Simulation summary

trigonal Al1 Ga1 In1 N3 (P3m1), neutral aluminum-on-gallium antisite (AlGa), 24-atom supercell, referenced to the pure elements / PBEsol / formation energy -1.68 eV
Hf3Cu4Si4 (C2/m), neutral Cu-on-Hf antisite (6-fold site), 33-atom cell, from the pure elements / r2SCAN / formation energy 2.72 eV
triclinic In3 Rh7 (P-1), neutral indium vacancy (VIn) (next to 12 Rh), 30-atom supercell, In-rich conditions / SG4 (remark: doubtful: it includes the strain energy of another functional's geometry) / formation energy 3.84 eV
tetragonal Rh4 Sn3 Sr2 Zn1 (P-4m2), neutral tin vacancy (VSn) (4-fold site), 30-atom supercell, referenced to the pure elements / WC (remark: doubtful: it includes the strain energy of another functional's geometry) / formation energy 2.78 eV
La14InSn (P4/mmm), neutral In interstitial, 32-atom cell, from the pure elements / r2SCAN / formation energy -0.26 eV
tetragonal Pd1 Pt4 Ti5 (P4/mmm), neutral titanium vacancy (VTi) (site 2 of 3), 40-atom supercell, referenced to the pure elements / r2SCAN+SOC (remark: doubtful: it includes the strain energy of another functional's geometry) / formation energy 2.27 eV
PdZrMoSe6 (Cm), neutral Se vacancy (site 5 of 6), 27-atom cell, from the pure elements / r2SCAN (remark: doubtful: it includes the strain energy of another functional's geometry) / formation energy 1.82 eV
Sn3SiGe4 (Amm2), neutral Ge vacancy (site 3 of 3), 32-atom cell, from the pure elements / PBEsol / formation energy 1.40 eV